Calculated properties

Sr6YGa(BO3)6 (R-3)
functional: a fit to the RPA's screening (on r2SCAN's bands)
range-separation parameter of the model dielectric function: 1.44 Å⁻¹

defect chalcopyrite ZnGa2S4
functional: a fit to the RPA's screening (on r2SCAN's bands)
range-separation parameter of the model dielectric function: 1.27 Å⁻¹

Cd4SeS3 (P-43m)
functional: a fit to the RPA's screening (on r2SCAN's bands)
range-separation parameter of the model dielectric function: 1.21 Å⁻¹

HgBeS2 (I-42d)
functional: a fit to the RPA's screening (on r2SCAN's bands)
range-separation parameter of the model dielectric function: 1.29 Å⁻¹